DFT results

[DFT (r2SCAN)] Ca5(PO4)3F (space group P63/m), at 300 K: c-axis lattice thermal conductivity of a single 100 nm grain = 1.6 W m⁻¹ K⁻¹
[DFT (r2SCAN)] GaLa4N2 (space group Cmcm): magnetization M = 0.00 Bohr magnetons per atom
[r²SCAN with hybrid band edges] a-Ti0.9Sm0.1O1.19N0.51/monolayer MoS2 heterojunction (remark: a learned potential made the glass; this method failed its lab check; 4f levels left out): ΔE_c (Ti0.9Sm0.1O1.19N0.51 relative to MoS2) = 0.502 eV
[DFT (r2SCAN)] AuIrLa3 (space group Pnma), recoil-free γ-ray resonance absorption by iridium-193: Mössbauer quadrupole splitting of iridium = -2.30 mm/s, principal EFG component V_zz at the Ir site = -14.9 ×10²¹ V/m², asymmetry parameter η of the Ir EFG tensor = 0.09
[DFT (r2SCAN)] CdP2O6 (space group C2/c), temperature: 300 K: lattice thermal conductivity = 1.1 W m⁻¹ K⁻¹, k_L (no isotope scattering) = 1.1 W m⁻¹ K⁻¹, anharmonic linewidth/frequency (heat-capacity-weighted, %) = 4.8
[DFT (r2SCAN)] CoY2LaCa (space group P4/mmm): electronic DOS at the Fermi energy = 1.04 per eV per atom
[r²SCAN with HSE06 band edges] WLu6O12 (space group R-3), point defect W_{Lu} (remark: further charges may be stable): unpaired-electron count n_unp at a net charge of +1 = 2
[r²SCAN with HSE06 band edges] ordered Sc0.25Al0.75N (space group Cm), point defect Sc_{Al}, at (0.75, 0, 0.42) on Wyckoff site 2a, growth optimized to form this defect: formation energy at the VBM for charge state 0 = 0.58 eV
[DFT (r2SCAN)] Pt2IrZr (space group P4/mmm): abs(C_Q) for Ir = 110 MHz, highest Ir NQR frequency = 55.0 MHz, principal EFG component V_zz at the Pt site = 4.94 ×10²¹ V/m², asymmetry parameter η of the Pt EFG tensor = 0.81
[DFT (r2SCAN)] CoMo2B2 (space group P4/mbm): principal EFG component V_zz at the Mo site = -3.33 ×10²¹ V/m², asymmetry parameter η of the Mo EFG tensor = 0.35, abs(C_Q) for Mo = 1.77 MHz, highest Mo NQR frequency = 0.519 MHz, principal EFG component V_zz at the Co site = -3.73 ×10²¹ V/m², asymmetry parameter η of the Co EFG tensor = 0.70
[r²SCAN with spin–orbit coupling] TiHf2S6 (space group C2/m) (remark: The undoped crystal's own electrons and holes change the coefficient by 10 μV/K or more up to 10¹⁸ per cm³ at 600 K and up to 10¹⁹ at 900 K, and the second set's often at heavier doping and lower temperature too. Those values hang on the gap, and on giving electrons and holes the same relaxation time. r2SCAN usually makes a gap too narrow. HSE06 gives these bands a gap of 1.28 eV): Seebeck coeff. (intrinsic, 3rd most conductive direction, 300 K) = 751 μV/K
[r²SCAN with spin–orbit coupling] LaMnGe2 (space group Cmcm): m_orb(La) for M ∥ b = -0.002 μB, m_orb(Mn) for M ∥ b = 0.011 μB, orbital contribution to the La magnetic moment with spins oriented along the c axis = -0.002 μB, orbital contribution to the Mn magnetic moment with spins oriented along the c axis = 0.015 μB
[r²SCAN with HSE06 band edges] rhombohedral AlBiO3, point defect Si_{Al}, at the chemical potential limit most favorable to the defect (remark: further charges may be stable): formation energy at the VBM for charge state +1 = -0.74 eV
[r²SCAN+rVV10] Al2HgCl8 (space group C2/c): principal EFG component V_zz at the Hg site = -4.48 ×10²¹ V/m², asymmetry parameter η of the Hg EFG tensor = 0.16, abs(C_Q) for Hg = 41.9 MHz, highest Hg NQR frequency = 21.1 MHz
[r²SCAN+U shifted to the HSE06 gap] TaTi2O6 (space group C2/m): optical constant n at 589 nm = 2.26
[DFT (r2SCAN)] AuCu14Ge (space group Amm2), recoil-free γ-ray resonance absorption by gold-197: Mössbauer quadrupole splitting of gold = -1.35 mm/s, principal EFG component V_zz at the Au site = -11.5 ×10²¹ V/m², asymmetry parameter η of the Au EFG tensor = 0.84
[r²SCAN with HSE06 band edges] Mg3HgO4 (space group Cmmm), Gd on Hg's site, in equilibrium with the phases into which the crystal would decompose (remark: further charges may be stable): formation energy at the VBM for charge state +1 = -0.89 eV, formation energy at the VBM for charge state 0 = 1.25 eV
[r²SCAN+rVV10 with HSE06 band edges] Ba2BiSbO6(10-14)/MgRh2O4(110) junction (remark: this method missed its lab check): valence-band edge of Ba2BiSbO6 above that of MgRh2O4 = 0.07 eV, conduction-band edge of Ba2BiSbO6 above that of MgRh2O4 = -0.45 eV
[r²SCAN with spin–orbit coupling] Bi2Sn3Te2S4 (space group R-3m), electrons (remark: The undoped crystal's own electrons and holes change the coefficient by 10 μV/K or more up to 10¹⁹ per cm³ at 300 K, up to 10¹⁹ at 600 K and up to 10²⁰ at 900 K, and the second set's often at heavier doping and lower temperature too. Those values, of which some even have their sign reversed, hang on the gap, and on giving electrons and holes the same relaxation time. r2SCAN usually makes a gap too narrow. HSE06 gives these bands a gap of 0.12 eV): peak relaxation-time-normalized power factor at room temperature = 8.4 ×10¹⁰ W/(m K² s), peak relaxation-time-normalized power factor at 600 K = 21 ×10¹⁰ W/(m K² s), peak relaxation-time-normalized power factor at 900 K = 31 ×10¹⁰ W/(m K² s)
[DFT (r2SCAN)] RhNbTa4 (space group Cmmm): lowest plasmon energy = 14.91 eV
[DFT (r2SCAN)] Mg3Ag5F12 (space group P-62m): universal anisotropy index A^U = 0.30
[r²SCAN with spin–orbit coupling] SnMnNiTe3 (space group Cmcm): orbital contribution to the Mn magnetic moment with spins oriented along the c axis = 0.057 μB, manganese orbital moment m_orb for S ∥ a = 0.035 μB
[DFT (r2SCAN)] AuRh2Nb3 (space group P4/mmm), recoil-free γ-ray resonance absorption by gold-197: Mössbauer quadrupole splitting of gold = -2.08 mm/s, principal EFG component V_zz at the Au site = -19.6 ×10²¹ V/m², asymmetry parameter η of the Au EFG tensor = 0.00
[DFT (r2SCAN)] GaCuCl4 (space group P-42c): one-dimensional rms displacement of Cu atoms at 298 K = 0.192 Å, one-dimensional rms displacement of Ga atoms at 298 K = 0.145 Å, one-dimensional rms displacement of Cl atoms at 298 K = 0.174 Å